AlIn₂B₂As₅ in Cm by PBEsol+D3(BJ) (remark: doubtful: it includes the strain energy of another functional's geometry) -> ΔH_mix relative to Al₃B₂As₅ (Imm2) and In₃B₂As₅ (Imm2) -2.205 meV atom⁻¹